crystal & space group & case & method & remark & vacuum work function [eV] \\
\hline
Nb5IrRh4 & P4/mmm & (101) surface, 8.4 Å film & EV93 & - & 3.59 \\
Nb2Se3 & - & Ta(Nb) (site 1 of 2) in a sheet, substitution level 1/14 & DFT (r2SCAN) & doubtful & 5.29 \\
IrRh3 & I4/mmm, tetragonal & (100) face, 7.6 Å thick film & r2SCAN+SOC & - & 5.23 \\
Mg4CuZn & I422 & (100) surface, 16.4 Å film & DFT (r2SCAN) & - & 3.53 \\
Pt5Ni & - & (010) slab, around 12 angstroms thick, outermost platinum swapped out for palladium & hybrid DFT (HSE06) & doubtful & 4.87 \\
TiTaW & P3m1, trigonal & (11-20) face, 4.5 Å thick film & hybrid DFT (HSE06) & - & 4.64 \\
Fe7Ir & I4/mmm, tetragonal & (100) face, 8.0 Å thick film & r2SCAN+rVV10 & - & 4.95 \\
MoIr3Al2 & P4/mmm, tetragonal & (110) face, 8.1 Å thick film & DFT-PBEsol & - & 4.91 \\
W2Al5 & P4/mbm, tetragonal & (100) face, 18.2 Å thick film & DFT (r2SCAN) & - & 4.59 \\
La6SbBi5 & C2/m, monoclinic & (010) face, 20.8 Å thick film & hybrid DFT (HSE06) & - & 3.63 \\
Ta5Mo & P4/mmm, tetragonal & (110) face, 6.9 Å thick film & DFT (r2SCAN) & - & 4.79 \\
SrTiIr & P4/nmm, tetragonal & (100) face, 6.4 Å thick film & DFT (r2SCAN) & - & 3.23 \\